r²SCAN+U predicts that monoclinic F2FeH3K2O8P2 in P2_1, monoclinic has an energy separation between the spin-up and spin-down valence band maxima of 0.13 eV and a spin splitting between the conduction band edges of 3.01 eV.